crystal & system & functional & ²⁷Al quadrupolar coupling constant [MHz] & net spin within the atom's Voronoi cell [electrons] \\
\hline
aluminum nitride & pair made of a titanium atom occupying an aluminum lattice site and a silicon atom occupying an aluminum lattice site, charge +1, spin 1/2, about C1 symmetry, nucleus: Al with 4 N at 1.86 to 1.95 Å, 3.15 Å from the atom with the most spin & PBEsol on HSE06 geometries & 4.58 & 0.005 \\